First-principles data

HSE06 on r2SCAN geometries predicts that an In atom (bonded to 6 O at 2.11 to 2.62 Å) in low-density amorphous InGaZnO₄ (5.53 g/cm³) (quenched, defect-free, sample ID 7) (remark: such values missed their lab check, which had only other elements; a learned potential made the glass) has a C_Q(¹¹⁵In) of -90 MHz.